bixbyite In2O3, point defect C_O, net spin 1 μB at charge +3 and 0 μB at charge +2; HISS (remark: it has rearranged away from the named sites; a lower state was found; one charge is never the lowest (negative U); such values missed their lab check); vertical PL energy, conduction band electron captured by the defect at q = +3 0.35 eV; Franck-Condon photoionization energy for electron release from charge +2 2.59 eV
monoclinic HfO2 (P21/c), C on O's site next to Sn on Hf's site, on the O site with 3 Hf neighbours at a mean 2.08 Å, net spin 2 μB at charge 0 and 1 μB at charge -1, in a metastable form at charge -1; DD-r2SCAN (remark: one charge is never the lowest (negative U); the spin is unsure; the host also self-traps holes; such values missed their lab check); vertical emission energy for radiative hole capture at charge state -1 2.60 eV; vertical absorption energy for exciting a valence band electron to the defect at charge 0 4.78 eV
4H-SiC (P6_3mc), C_i–Sc_Si, on the quasi-cubic site of Si, net spin 0 μB at charge -1 and 1 μB at charge -2; HISS (remark: such values missed their lab check); vertical PL energy, conduction band electron captured by the defect at q = -1 0.11 eV; Franck-Condon photoionization energy for electron release from charge -2 1.16 eV; vertical emission energy for radiative hole capture at charge state -2 2.52 eV; vertical absorption energy for exciting a valence band electron to the defect at charge -1 3.58 eV
beta-Ga2O3 (C2/m), point defect O_i, net spin 0 μB at charge 0 and 1 μB at charge -1, in a metastable form at charge 0; HSE06 (remark: one charge is never the lowest (negative U); the host also self-traps holes; such energies were too low in their lab check); vertical emission energy for radiative hole capture at charge state -1 0.73 eV
GaN (gallium nitride), Mn_Ga–Ge_Ga, net spin 4 μB at charge +1 and 5 μB at charge 0; HISS (remark: such values missed their lab check); vertical PL energy, conduction band electron captured by the defect at q = +1 1.98 eV; Franck-Condon photoionization energy for electron release from charge 0 3.49 eV; vertical emission energy for radiative hole capture at charge state 0 0.57 eV; vertical absorption energy for exciting a valence band electron to the defect at charge +1 2.08 eV
bixbyite Y2O3, point defect Zn_Y, on the Y site with 6 O neighbours at a mean 2.28 Å, net spin 2 μB at charge +1 and 1 μB at charge 0; HISS (remark: the same atoms are lower as another defect; the host also self-traps holes; such values missed their lab check); vertical emission energy for radiative hole capture at charge state 0 0.12 eV; vertical absorption energy for exciting a valence band electron to the defect at charge +1 2.78 eV
HfZrO4 (Pc), C on O's site, on the O site with 2 Hf + 2 Zr neighbours at a mean 2.19 Å, net spin 1 μB at charge -1 and 0 μB at charge -2; HSE06 (remark: one charge is never the lowest (negative U); the host also self-traps holes; such energies were too low in their lab check); vertical emission energy for radiative hole capture at charge state -2 1.90 eV; vertical absorption energy for exciting a valence band electron to the defect at charge -1 3.96 eV
α-quartz SiO2 (P3_221), H_i–C_Si, net spin 0 μB at charge +1 and 1 μB at charge 0, in a metastable form at charge 0; DD-r2SCAN (remark: one charge is never the lowest (negative U); such values missed their lab check); vertical PL energy, conduction band electron captured by the defect at q = +1 1.66 eV; Franck-Condon photoionization energy for electron release from charge 0 6.85 eV; vertical emission energy for radiative hole capture at charge state 0 3.73 eV; vertical absorption energy for exciting a valence band electron to the defect at charge +1 8.92 eV
monoclinic ZrO2 (P2_1/c), point defect C_O, on the O site with 3 Zr neighbours at a mean 2.09 Å, net spin 1 μB at charge +3 and 2 μB at charge +2; HSE06 (remark: it has rearranged away from the named sites; one charge is never the lowest (negative U); the spin is unsure; the host also self-traps holes; such energies were too low in their lab check); vertical emission energy for radiative hole capture at charge state +2 1.02 eV
alpha-Al2O3, point defect Re_Al, net spin 3 μB at charge +1 and 2 μB at charge 0; DD-r2SCAN (remark: such values missed their lab check); vertical PL energy, conduction band electron captured by the defect at q = +1 3.22 eV; Franck-Condon photoionization energy for electron release from charge 0 5.49 eV; vertical emission energy for radiative hole capture at charge state 0 4.66 eV; vertical absorption energy for exciting a valence band electron to the defect at charge +1 6.93 eV
wurtzite AlN (P63mc), Re on Al's site, net spin 5 μB at charge -1 and 4 μB at charge -2, in a metastable form at charge -2; HISS (remark: such values missed their lab check); vertical PL energy, conduction band electron captured by the defect at q = -1 0.05 eV; Franck-Condon photoionization energy for electron release from charge -2 1.70 eV; vertical emission energy for radiative hole capture at charge state -2 4.91 eV; vertical absorption energy for exciting a valence band electron to the defect at charge -1 6.57 eV
Si, Zn_Si–Ge_Si, net spin 1 μB at charge -1 and 0 μB at charge -2; DD-r2SCAN (remark: such values missed their lab check); vertical PL energy, conduction band electron captured by the defect at q = -1 0.32 eV; Franck-Condon photoionization energy for electron release from charge -2 0.60 eV; vertical emission energy for radiative hole capture at charge state -2 0.55 eV; vertical absorption energy for exciting a valence band electron to the defect at charge -1 0.83 eV
ZnO (zinc oxide), V_O–Ag_Zn, net spin 1 μB at charge 0 and 0 μB at charge -1; HISS (remark: one charge is never the lowest (negative U); such values missed their lab check); vertical PL energy, conduction band electron captured by the defect at q = 0 0.25 eV; Franck-Condon photoionization energy for electron release from charge -1 2.16 eV; vertical emission energy for radiative hole capture at charge state -1 1.30 eV; vertical absorption energy for exciting a valence band electron to the defect at charge 0 3.21 eV
rutile GeO2 (P4_2/mnm), point defect Hg_Ge, net spin 2 μB at charge 0 and 1 μB at charge -1; HSE06 (remark: such energies were too low in their lab check); vertical PL energy, conduction band electron captured by the defect at q = 0 1.25 eV; Franck-Condon photoionization energy for electron release from charge -1 2.91 eV; vertical emission energy for radiative hole capture at charge state -1 0.86 eV; vertical absorption energy for exciting a valence band electron to the defect at charge 0 2.52 eV
sinoite (Si2N2O), point defect Cr_Si, net spin 2 μB at charge 0 and 3 μB at charge -1; DD-r2SCAN (remark: such values missed their lab check); vertical PL energy, conduction band electron captured by the defect at q = 0 3.07 eV; Franck-Condon photoionization energy for electron release from charge -1 5.57 eV; vertical emission energy for radiative hole capture at charge state -1 2.48 eV; vertical absorption energy for exciting a valence band electron to the defect at charge 0 4.98 eV
InGaZnO4 (P2/m), Ga on Zn's site next to a vacancy of In, with its cations ordered, on the In site with 6 O neighbours at a mean 2.19 Å, net spin 1 μB at charge -1 and 0 μB at charge -2; DD-r2SCAN (remark: such values missed their lab check); vertical PL energy, conduction band electron captured by the defect at q = -1 0.82 eV; Franck-Condon photoionization energy for electron release from charge -2 3.30 eV; vertical emission energy for radiative hole capture at charge state -2 0.78 eV; vertical absorption energy for exciting a valence band electron to the defect at charge -1 3.26 eV